First-principles data

gaseous SBr2⁻, doublet, anion of: sulfur dibromide by ωB97X-D3(BJ) → Hirshfeld atomic charge of S -0.22 e, lowest Hirshfeld partial charge on any Br atom -0.40 e, most positive Br net atomic charge by Hirshfeld partitioning -0.39 e, spin population (Hirshfeld) of the sulfur atom 0.60, spin population (Hirshfeld) of each bromine atom 0.20
gaseous Ru(CO)2(N2)⁻, doublet, anion of: dicarbonyl(dinitrogen)ruthenium by ωB97X-D3(BJ) → Hirshfeld atomic charge of Ru -0.12 e, Hirshfeld charge q(CO) of each carbonyl ligand -0.33 e, Hirshfeld charge on the dinitrogen ligand -0.22 e, spin population (Hirshfeld) of the ruthenium atom 0.48, lowest CO ligand spin population (Hirshfeld) 0.02, highest Hirshfeld spin density on any one CO ligand 0.18
a-In-Ga-O (cation ratio In:Ga = 1:2), Ga atom (bonded to 5 O; 3.60 Å from the defect) at an O vacancy holding two H (charge +2; as one H on metal and a hydroxyl; the missing O was bonded to 4 Ga; nearest metals Ga at 1.8 Å, Ga at 2.0 Å, Ga at 2.2 Å, Ga at 2.2 Å and Ga at 3.3 Å) by HSE06 on r2SCAN geometries (remark: such values missed their lab check; a learned potential made the glass) → ⁷¹Ga C_Q -23.8 MHz
alpha-quartz SiO2 (space group P3221), interstitial F next to interstitial F, charge -1, spin 1/2, about C1 symmetry, nucleus: O with 2 Si at 1.61 to 1.62 Å, 2.61 Å from the atom with the most spin by DD-PBE0 on HSE06 geometries (remark: this charge is never the stable one; HSE06, which gave the structure, may spread the hole too far) → isotropic ¹⁷O hyperfine constant A_iso -11.1 MHz, ¹⁷O anisotropic hfi parameter (A∥ − a)/2 -3.99 MHz, CQ(¹⁷O) -5.71 MHz, local spin population from Voronoi analysis 0.020 electrons
cubic NTi (space group Fm-3m), cleavage fracture on (111) planes, cleaved along a stepped path, lateral cell parameters 5.98 Å, 5.98 Å and 60° by r2SCAN+rVV10 on r2SCAN geometries (remark: not checked against measurements; r2SCAN probably overstates the clean faces' magnetism) → relaxed work of separation W_sep for the lowest-energy structure found with r2SCAN (both surfaces combined) 6.35 J m-2
amorphous InGaZnO4 (a-InGaZnO4), O atom (bonded to 2 In and 1 Ga at 1.84 to 2.12 Å), pristine structure from quench run 8 by HSE06 on r2SCAN geometries (remark: such values missed their lab check; a learned potential made the glass) → electric quadrupole coupling constant C_Q of the O-17 nucleus 5.70 MHz
Si(100) (2×1) reconstructed surface with every dimer atom capped by one H, butylphosphonic acid adsorbed, 1.18 nm² supercell, gas pressure 10 Pa by transition-state theory on r2SCAN+rVV10 (remark: not checked against measurements) → base-10 logarithm of the equilibrium fractional coverage of the intact adsorbate at 250 °C, without reactions -8.8
gaseous TaH2F, name: fluorodihydridotantalum by r2SCAN-D4//ωB97X-D3(BJ) (remark: not checked against measurements; a ground state's spin is unsure) → adiabatic EA 0.73 eV, anion vertical detachment energy 1.11 eV